First-principles data

Crystal; System; Functional; Remark; Result
non-crystalline InGaZnO4; "Zn atom (neighbours O at 1.87, 1.89 and 1.90 Å; nearest metal In at 2.99 Å; 2.36 Å from the defect) at an O vacancy holding one H (charge 0; as H on metal; the missing O was bonded to 2 In and 1 Zn; nearest metals In at 1.9 Å, In at 2.2 Å, Zn at 2.4 Å, Ga at 3.4 Å and Ga at 3.6 Å)"; HSE06 on r2SCAN geometries; "a learned potential made the glass; it may ionize in a larger cell; this form is never the stable one in HSE06"; "l = 0 component of the spin population in the atom's PAW augmentation sphere 0.013 electrons; spin-up minus spin-down p occupancy of the atom's PAW sphere 0.019 electrons; l = 2 spin population in the atom's PAW augmentation sphere 0.012 electrons"
amorphous In-Ga-Zn oxide (In:Ga:Zn = 2:1:2); "Zn atom (neighbours O at 1.95, 1.97 and 2.04 Å; nearest metal Zn at 2.82 Å; 1.81 Å from the defect) with the most spin in its sphere at an O vacancy (charge +1; the missing O was bonded to 2 In and 2 Zn; nearest metals Zn at 1.8 Å, Zn at 1.9 Å, In at 2.2 Å, In at 2.6 Å and Ga at 3.3 Å)"; LAK on r2SCAN geometries; "a learned potential made the glass; it may ionize in a larger cell; this form is never the stable one in HSE06"; "l = 0 component of the spin population in the atom's PAW augmentation sphere 0.051 electrons; spin-up minus spin-down p occupancy of the atom's PAW sphere 0.049 electrons; l = 2 spin population in the atom's PAW augmentation sphere 0.007 electrons"
non-crystalline In–Ga–Zn oxide with [In]:[Ga]:[Zn] = 1:1:2; "Zn atom (neighbours O at 1.97, 2.00, 2.04 and 2.05 Å; H at 2.11 Å; nearest metal Zn at 2.85 Å; 2.11 Å from the defect) at interstitial H (charge 0; as H on metal; nearest metals Zn at 1.6 Å, Zn at 2.1 Å, Zn at 2.8 Å, Zn at 3.2 Å and In at 3.3 Å)"; r²SCAN; "a learned potential made the glass; the structure isn't a minimum in HSE06; this form is never the stable one in HSE06"; "l = 0 component of the spin population in the atom's PAW augmentation sphere -0.006 electrons; spin-up minus spin-down p occupancy of the atom's PAW sphere -0.005 electrons; l = 2 spin population in the atom's PAW augmentation sphere 0.022 electrons"
non-crystalline In–Ga–Zn oxide with [In]:[Ga]:[Zn] = 4:1:1; "O atom (neighbours Zn at 1.97 Å (which has 4 O), In at 2.16 Å (5 O), In at 2.21 Å (4 O), In at 2.29 Å (6 O); 2.87 Å from the defect) at an O vacancy (charge +1; the missing O was bonded to 3 In and 2 Zn; nearest metals In at 2.4 Å, Zn at 2.4 Å, In at 2.5 Å, Zn at 2.5 Å and In at 2.6 Å)"; r²SCAN; "a learned potential made the glass; it may ionize in a larger cell; this form is never the stable one in HSE06"; "l = 0 component of the spin population in the atom's PAW augmentation sphere 0.008 electrons; spin-up minus spin-down p occupancy of the atom's PAW sphere 0.054 electrons"